DFT results

r2SCAN run on an extra Sn atom in porous organosilicate glass (SiCOH) with two methyl groups to three Si, charge +2, mean over cells' lowest sites (remark: this method missed its lab check; the glass is a bond-switching model) finished: distance from Sn to its nearest atom = 2.32 Å